crystal, space group, method, electronic DOS in a window of about ±0.2 eV centered on the Fermi energy [states/eV per atom]
tetragonal SrIn4Ge3, "P4/mmm, No. 123", DFT-HSE06, 0.345